When orthorhombic Ca<sub>5</sub>In<sub>2</sub>P<sub>6</sub> (Pbam) (for T = 600 K) is calculated with DFT-r2SCAN, the intragranular κ<sub>lat</sub> along the a axis (grain size 100 nm) is 0.98 W/(m·K), the lattice thermal conductivity κ<sub>L</sub> of an individual 100 nm crystallite along the b axis is 1.0 W/(m·K) and the phonon thermal conductivity in the c direction inside one 100 nm grain is 1.7 W/(m·K). When orthorhombic BaYCuSe<sub>3</sub> (Cmcm) (for T = 300 K) is calculated with r2SCAN+rVV10, the intragranular κ<sub>lat</sub> along the a axis (grain size 100 nm) is 2.5 W/(m·K), the lattice thermal conductivity κ<sub>L</sub> of an individual 100 nm crystallite along the b axis is 1.0 W/(m·K) and the phonon thermal conductivity in the c direction inside one 100 nm grain is 1.6 W/(m·K). When rhombohedral La<sub>3</sub>PdO<sub>6</sub> (R-3) (for T = 300 K) is calculated with DFT-r2SCAN, the intragranular κ<sub>lat</sub> along the a axis (grain size 100 nm) is 3.3 W/(m·K), the lattice thermal conductivity κ<sub>L</sub> of an individual 100 nm crystallite along the b axis is 3.3 W/(m·K) and the phonon thermal conductivity in the c direction inside one 100 nm grain is 2.6 W/(m·K). We ran r2SCAN+rVV10 on La3AlVSe7 (P63) (at 300 K) and found that its intragranular κ<sub>lat</sub> along the a axis (grain size 100 nm) is 0.85 W/(m·K), its lattice thermal conductivity κ<sub>L</sub> of an individual 100 nm crystallite along the b axis is 0.85 W/(m·K) and its phonon thermal conductivity in the c direction inside one 100 nm grain is 1.4 W/(m·K). We ran r2SCAN+rVV10 on rhombohedral KPaAs<sub>2</sub> (R-3m) (for T = 300 K) and found that its intragranular κ<sub>lat</sub> along the a axis (grain size 100 nm) is 5.8 W/(m·K), its lattice thermal conductivity κ<sub>L</sub> of an individual 100 nm crystallite along the b axis is 5.8 W/(m·K) and its phonon thermal conductivity in the c direction inside one 100 nm grain is 1.1 W/(m·K). When IrF3 (R-3c) (at 600 K) is calculated with DFT-r2SCAN, the intragranular κ<sub>lat</sub> along the a axis (grain size 100 nm) is 7.4 W/(m·K), the lattice thermal conductivity κ<sub>L</sub> of an individual 100 nm crystallite along the b axis is 7.4 W/(m·K) and the phonon thermal conductivity in the c direction inside one 100 nm grain is 11 W/(m·K). When tetragonal CrRhGeO<sub>6</sub> (P4<sub>2</sub>nm) (for T = 300 K) is calculated with r2SCAN+U, the intragranular κ<sub>lat</sub> along the a axis (grain size 100 nm) is 16 W/(m·K), the lattice thermal conductivity κ<sub>L</sub> of an individual 100 nm crystallite along the b axis is 16 W/(m·K) and the phonon thermal conductivity in the c direction inside one 100 nm grain is 18 W/(m·K). We ran DFT-r2SCAN on RhAsP (P21/c) (at 300 K) and found that its intragranular κ<sub>lat</sub> along the a axis (grain size 100 nm) is 15 W/(m·K), its lattice thermal conductivity κ<sub>L</sub> of an individual 100 nm crystallite along the b axis is 18 W/(m·K) and its phonon thermal conductivity in the c direction inside one 100 nm grain is 16 W/(m·K). When hexagonal cesium nickel bromide (P6<sub>3</sub>/mmc) (for T = 300 K) is calculated with r2SCAN+U+rVV10, the intragranular κ<sub>lat</sub> along the a axis (grain size 100 nm) is 0.49 W/(m·K), the lattice thermal conductivity κ<sub>L</sub> of an individual 100 nm crystallite along the b axis is 0.49 W/(m·K) and the phonon thermal conductivity in the c direction inside one 100 nm grain is 2.0 W/(m·K). We ran DFT-r2SCAN on tetragonal erbium orthovanadate (I4<sub>1</sub>/a) (for T = 300 K) and found that its intragranular κ<sub>lat</sub> along the a axis (grain size 100 nm) is 4.7 W/(m·K), its lattice thermal conductivity κ<sub>L</sub> of an individual 100 nm crystallite along the b axis is 4.7 W/(m·K) and its phonon thermal conductivity in the c direction inside one 100 nm grain is 4.0 W/(m·K). We ran DFT-r2SCAN on tetragonal BaSrAg<sub>2</sub>Se<sub>2</sub>F<sub>2</sub> (P4mm) (for T = 300 K) and found that its intragranular κ<sub>lat</sub> along the a axis (grain size 100 nm) is 1.1 W/(m·K), its lattice thermal conductivity κ<sub>L</sub> of an individual 100 nm crystallite along the b axis is 1.1 W/(m·K) and its phonon thermal conductivity in the c direction inside one 100 nm grain is 0.44 W/(m·K). We ran DFT-r2SCAN on brown phase BaNd<sub>2</sub>CuO<sub>5</sub> (for T = 600 K) and found that its intragranular κ<sub>lat</sub> along the a axis (grain size 100 nm) is 1.8 W/(m·K), its lattice thermal conductivity κ<sub>L</sub> of an individual 100 nm crystallite along the b axis is 1.8 W/(m·K) and its phonon thermal conductivity in the c direction inside one 100 nm grain is 1.9 W/(m·K). When trigonal ScAlTeO<sub>6</sub> (P-31c) (for T = 600 K) is calculated with DFT-r2SCAN, the intragranular κ<sub>lat</sub> along the a axis (grain size 100 nm) is 5.2 W/(m·K), the lattice thermal conductivity κ<sub>L</sub> of an individual 100 nm crystallite along the b axis is 5.2 W/(m·K) and the phonon thermal conductivity in the c direction inside one 100 nm grain is 3.8 W/(m·K). We ran r2SCAN+U on Ba2FeGe2O7 (P-421m) (at 300 K) and found that its intragranular κ<sub>lat</sub> along the a axis (grain size 100 nm) is 1.2 W/(m·K), its lattice thermal conductivity κ<sub>L</sub> of an individual 100 nm crystallite along the b axis is 1.2 W/(m·K) and its phonon thermal conductivity in the c direction inside one 100 nm grain is 0.94 W/(m·K). When rhombohedral BiCr<sub>3</sub>(BO<sub>3</sub>)<sub>4</sub> (R32) (for T = 300 K) is calculated with r2SCAN+U, the intragranular κ<sub>lat</sub> along the a axis (grain size 100 nm) is 6.3 W/(m·K), the lattice thermal conductivity κ<sub>L</sub> of an individual 100 nm crystallite along the b axis is 6.3 W/(m·K) and the phonon thermal conductivity in the c direction inside one 100 nm grain is 6.5 W/(m·K). We ran DFT-r2SCAN on monoclinic Sr<sub>2</sub>Cu(BO<sub>3</sub>)<sub>2</sub> (C2/m) (for T = 600 K) and found that its intragranular κ<sub>lat</sub> along the a axis (grain size 100 nm) is 0.92 W/(m·K), its lattice thermal conductivity κ<sub>L</sub> of an individual 100 nm crystallite along the b axis is 2.3 W/(m·K) and its phonon thermal conductivity in the c direction inside one 100 nm grain is 1.6 W/(m·K). We ran DFT-r2SCAN on orthorhombic Ca<sub>2</sub>HfS<sub>4</sub> (Cmmm) (for T = 600 K) and found that its intragranular κ<sub>lat</sub> along the a axis (grain size 100 nm) is 1.7 W/(m·K), its lattice thermal conductivity κ<sub>L</sub> of an individual 100 nm crystallite along the b axis is 1.6 W/(m·K) and its phonon thermal conductivity in the c direction inside one 100 nm grain is 3.4 W/(m·K). When orthorhombic dysprosium aluminate (for T = 600 K) is calculated with DFT-r2SCAN, the intragranular κ<sub>lat</sub> along the a axis (grain size 100 nm) is 3.7 W/(m·K), the lattice thermal conductivity κ<sub>L</sub> of an individual 100 nm crystallite along the b axis is 4.4 W/(m·K) and the phonon thermal conductivity in the c direction inside one 100 nm grain is 4.1 W/(m·K). When triclinic NbV<sub>2</sub>O<sub>6</sub> (P1) (for T = 300 K) is calculated with r2SCAN+U, the intragranular κ<sub>lat</sub> along the a axis (grain size 100 nm) is 6.6 W/(m·K), the lattice thermal conductivity κ<sub>L</sub> of an individual 100 nm crystallite along the b axis is 5.0 W/(m·K) and the phonon thermal conductivity in the c direction inside one 100 nm grain is 6.0 W/(m·K). We ran r2SCAN+rVV10 on Ca6N2Te3 (R-3c) (at 300 K) and found that its intragranular κ<sub>lat</sub> along the a axis (grain size 100 nm) is 1.5 W/(m·K), its lattice thermal conductivity κ<sub>L</sub> of an individual 100 nm crystallite along the b axis is 1.5 W/(m·K) and its phonon thermal conductivity in the c direction inside one 100 nm grain is 2.7 W/(m·K). We ran DFT-r2SCAN on monoclinic Cr<sub>3</sub>Sn<sub>2</sub>Se<sub>8</sub> (C2/m) (for T = 300 K) (remark: metallic, and in good metals electrons carry most of the heat; the lattice part leaves out scattering by electrons, so may be too high) and found that its intragranular κ<sub>lat</sub> along the a axis (grain size 100 nm) is 1.4 W/(m·K), its lattice thermal conductivity κ<sub>L</sub> of an individual 100 nm crystallite along the b axis is 2.0 W/(m·K) and its phonon thermal conductivity in the c direction inside one 100 nm grain is 1.0 W/(m·K). When hexagonal LiTaO<sub>2</sub> (P6<sub>3</sub>/mmc) (for T = 300 K) is calculated with DFT-r2SCAN, the intragranular κ<sub>lat</sub> along the a axis (grain size 100 nm) is 25 W/(m·K), the lattice thermal conductivity κ<sub>L</sub> of an individual 100 nm crystallite along the b axis is 25 W/(m·K) and the phonon thermal conductivity in the c direction inside one 100 nm grain is 2.9 W/(m·K). We ran r2SCAN+rVV10 on Sr5CaSe6 (C2/m) (at 600 K) and found that its intragranular κ<sub>lat</sub> along the a axis (grain size 100 nm) is 3.2 W/(m·K), its lattice thermal conductivity κ<sub>L</sub> of an individual 100 nm crystallite along the b axis is 3.0 W/(m·K) and its phonon thermal conductivity in the c direction inside one 100 nm grain is 3.2 W/(m·K). When tetragonal AgGaSiS<sub>4</sub> (I-4) (for T = 300 K) is calculated with DFT-r2SCAN, the intragranular κ<sub>lat</sub> along the a axis (grain size 100 nm) is 1.5 W/(m·K), the lattice thermal conductivity κ<sub>L</sub> of an individual 100 nm crystallite along the b axis is 1.5 W/(m·K) and the phonon thermal conductivity in the c direction inside one 100 nm grain is 1.7 W/(m·K). We ran DFT-r2SCAN on hexagonal Ce<sub>3</sub>AgGeS<sub>7</sub> (P6<sub>3</sub>) (for T = 300 K) and found that its intragranular κ<sub>lat</sub> along the a axis (grain size 100 nm) is 0.98 W/(m·K), its lattice thermal conductivity κ<sub>L</sub> of an individual 100 nm crystallite along the b axis is 0.98 W/(m·K) and its phonon thermal conductivity in the c direction inside one 100 nm grain is 2.1 W/(m·K). When hexagonal Sc<sub>4</sub>SbN<sub>3</sub> (P6<sub>3</sub>/mmc) (for T = 300 K) is calculated with DFT-r2SCAN (remark: metallic, and in good metals electrons carry most of the heat; the lattice part leaves out scattering by electrons, so may be too high), the intragranular κ<sub>lat</sub> along the a axis (grain size 100 nm) is 11 W/(m·K), the lattice thermal conductivity κ<sub>L</sub> of an individual 100 nm crystallite along the b axis is 11 W/(m·K) and the phonon thermal conductivity in the c direction inside one 100 nm grain is 1.9 W/(m·K). When monoclinic BaBe(PO<sub>4</sub>)F (Cc) (for T = 300 K) is calculated with DFT-r2SCAN, the intragranular κ<sub>lat</sub> along the a axis (grain size 100 nm) is 1.5 W/(m·K), the lattice thermal conductivity κ<sub>L</sub> of an individual 100 nm crystallite along the b axis is 1.4 W/(m·K) and the phonon thermal conductivity in the c direction inside one 100 nm grain is 2.2 W/(m·K). We ran DFT-r2SCAN on CaPtTeO6 (P312) (at 600 K) and found that its intragranular κ<sub>lat</sub> along the a axis (grain size 100 nm) is 6.8 W/(m·K), its lattice thermal conductivity κ<sub>L</sub> of an individual 100 nm crystallite along the b axis is 6.8 W/(m·K) and its phonon thermal conductivity in the c direction inside one 100 nm grain is 2.0 W/(m·K). When monoclinic Ba<sub>3</sub>B<sub>6</sub>O<sub>11</sub>(OH)<sub>2</sub> (Pc) (for T = 300 K) is calculated with DFT-r2SCAN, the intragranular κ<sub>lat</sub> along the a axis (grain size 100 nm) is 2.1 W/(m·K), the lattice thermal conductivity κ<sub>L</sub> of an individual 100 nm crystallite along the b axis is 0.82 W/(m·K) and the phonon thermal conductivity in the c direction inside one 100 nm grain is 0.71 W/(m·K). We ran r2SCAN+rVV10 on orthorhombic Na<sub>3</sub>BaSr<sub>2</sub>Sb<sub>3</sub> (Amm2) (for T = 300 K) and found that its intragranular κ<sub>lat</sub> along the a axis (grain size 100 nm) is 1.9 W/(m·K), its lattice thermal conductivity κ<sub>L</sub> of an individual 100 nm crystallite along the b axis is 1.5 W/(m·K) and its phonon thermal conductivity in the c direction inside one 100 nm grain is 1.5 W/(m·K). When orthorhombic silicon diarsenide (Pbam) (for T = 600 K) is calculated with r2SCAN+rVV10, the intragranular κ<sub>lat</sub> along the a axis (grain size 100 nm) is 1.7 W/(m·K), the lattice thermal conductivity κ<sub>L</sub> of an individual 100 nm crystallite along the b axis is 0.57 W/(m·K) and the phonon thermal conductivity in the c direction inside one 100 nm grain is 13 W/(m·K). We ran r2SCAN+rVV10 on Al4(P2S6)3 (C2) (at 600 K) and found that its intragranular κ<sub>lat</sub> along the a axis (grain size 100 nm) is 2.9 W/(m·K), its lattice thermal conductivity κ<sub>L</sub> of an individual 100 nm crystallite along the b axis is 3.0 W/(m·K) and its phonon thermal conductivity in the c direction inside one 100 nm grain is 0.89 W/(m·K).